Calculated properties

Sr2HfTiO6 (No. 87) was studied in LDA (remark: doubtful: it includes the strain energy of another functional's geometry), where its formation energy equals -3.64 eV/atom.